Calculations on Cs2UOBr5 (I4mm) with r2SCAN+U shifted to the HSE06 gap yield a direct absorption edge (α = 1 μm⁻¹) of 4.18 eV, a calculated absorption onset relative to the band gap of 0.52 eV, a direct absorption edge (α = 10 μm⁻¹) of 4.75 eV, an α at 589 nm (direct transitions only) of 0.00 per μm and a theoretical maximum power conversion efficiency of a 0.5 μm thick solar cell from direct absorption of 0.1 %.
Calculations on Pt5Zn2Ga (Pbam) with r²SCAN yield a plasma energy of 3.82 eV, a root mean square (RMS) electron velocity on the Fermi surface of 4.46 ×10⁵ m/s, a resistivity–mean free path product (ρλ) of 17.1 ×10⁻¹⁶ Ω m², a smallest intraband plasma frequency of 3.44 eV, a largest intraband plasma frequency of 4.26 eV and an electrical resistivity times electron mean free path (ρ·λ) for transport along the best axis of 15.0 ×10⁻¹⁶ Ω m².
With r²SCAN, we obtain for Ag2AuZn7 (Cm, #8) a volume per atom of 15.7 A^3/atom.
With r²SCAN, we obtain for Ti4O (Pmmm, #47) a Bader partial charge averaged over Ti sites of 0.37 e and a Bader partial charge averaged over O sites of -1.49 e.
With HSE, we obtain for trirutile CuTa2O6 a me* of 1.30 m_0.
With r2SCAN+rVV10, we obtain for orthorhombic ZnCl2 a Zn–Cl nearest-neighbor distance of 2.27 Å.
Calculations on Cu2AgAu2Al2 (C2/m, #12) with r²SCAN yield an ε″ (interband, 0.5 eV) of 75, an ε″ (interband, 0.75 eV) of 52, an ε″ (interband, 1 eV) of 41, an ε″ (interband, 1.25 eV) of 40, an ε″ (interband, 1.5 eV) of 27 and an ε″ (interband, 2 eV) of 14.
With r²SCAN, we obtain for DyIrGe (Pnma) a ρλ figure of merit along the worst transport axis of 36.8 ×10⁻¹⁶ Ω m².